Crystal, Space group, System, Theory, E_vac − E_VBM [eV]
MgCd2Zn3S6, P31m, "(10-10) slab, 5.9-Å-thick slab", LAK, 6.5